Simulation summary

According to r2SCAN, a Zn atom (neighbours O at 1.89, 1.91, 2.04 and 2.12 Å; nearest metal Ga at 3.05 Å; 2.32 Å from the defect) at interstitial H (charge +1; as a hydroxyl; nearest metals Zn at 2.3 Å, Zn at 2.4 Å, In at 2.6 Å, Zn at 2.7 Å and Ga at 2.9 Å) in a-InGaZnO4 at a low density of 4.75 g/cm³ (remark: such values missed their lab check; a learned potential made the glass) has a zinc-67 quadrupolar coupling C_Q of 29.0 MHz and a η (EFG) of 0.47.